Zn3SSeTe (Imm2) was studied in DFT (LDA), where its formation energy equals -0.61 eV atom⁻¹.
Within DFT-PBEsol, Mg2PbSnS4 (P2/m) (remark: doubtful) is found to have a conduction-band effective mass of 0.30 mₑ.
Sc2CuSn (F-43m) was studied in WC, where its near-Fermi-level density of states (DOS, window half-width ≈ 0.2 eV) equals 1.873 states/eV per atom and its average electron speed at the Fermi level equals 1.499 10⁵ m/s.
Within DFT (r2SCAN), Ti2GaGe3 (Amm2) is found to have a lowest Γ-point phonon frequency excluding acoustic modes (imaginary reported as negative) of 103.3 cm-1.
Re2STe3 (P-3m1) was studied in hybrid DFT (HSE06), where its near-Fermi-level density of states (DOS, window half-width ≈ 0.4 eV) equals 0.627 states/eV per atom.
MnP-type PtGe (+1.5% biaxial strain in the (100) plane, other dimensions held) was studied in SevenNet-0 (machine-learned potential) (remark: without LO-TO splitting), where its top zone-centre optical mode equals 192 cm-1.
FePt2Ni (Cmmm) was studied in r2SCAN+rVV10, where its magnetic moment equals 1.29 μB/atom.
Within hybrid DFT (HSE06), SrPdRhGe2 (I-4m2) is found to have a lowest Γ-point phonon frequency excluding acoustic modes (imaginary reported as negative) of 109.9 cm-1.
Within DFT (r2SCAN), Y3CuSnSe7 (P63) is found to have an average volume per atom of 24.5 Å3/atom.
Within LDA (VWN)+SOC, Mg2Y3In (P-3m1) is found to have a calculated E_gap of 0.00 eV.
Within HISS, SrThF6 (Fm-3m) is found to have a conduction-band effective mass of 0.67 mₑ.
Within DFT-PBEsol, χ-WCo3 (-1.5% biaxial strain in the (10-10) plane) is found to have a calculated E_gap of 0.00 eV.